- ordered PbSe0.25Te0.75 (Pm, no. 6), neutral point defect Pb_{i}, simulation box of 32 atoms: DFT (r2SCAN) calculated ε(lowest unoccupied) − ε(highest occupied) 0.000 eV